We ran HSEsol on Br1 I1 Pd1 (Pmn2$_1$, no. 31) and found that its calculated E$_g$ (direct) is 2.38 eV, its ρ is 5.26 g/cm³ and its energy relative to the most stable decomposition products is 22 meV/atom.